r2SCAN meta-GGA run on hexagonal GaW3C2 in P63/mmc, No. 194, under 12 GPa finished: cell volume per atom = 11.9 Å3/atom
MACE-MPA-0 (machine-learned potential) run on monoclinic ordered Sn2Se2.5S0.5 in C2/m, No. 12 finished: bulk modulus = 25 GPa
rev-vdW-DF2 run on orthorhombic ordered HfSTe0.5Se0.5 in Pmc21, No. 26 finished: cell volume per atom = 25.3 Å3/atom
PET-OMat-S (machine-learned potential) run on monoclinic B4N2PAs in Cm, No. 8 finished: lowest zone-center optical phonon frequency (negative if imaginary) = 123.1 cm-1